Calculated properties

Calculations on the palladium–osmium neutral-atom pair in isolation (lowest-energy electronic solution found, interaction potential in units of the bare nucleus–nucleus Coulomb energy) with scalar-relativistic r2SCAN (remark: not checked against measurements) yield a screening function at an interatomic distance of 0.9 Å of 0.00732 and a screening function at an interatomic distance of 1 Å of 0.00489.